Computed values

r2SCAN+U predicts that Hg3VTe2F6 [C2/m] has a μ0M of 0.047 T.
r2SCAN+rVV10 predicts that Cs3U3NpS8 [R-3m] has a μ0M of 0.29 T and an electron spin polarisation at εF of 100 %.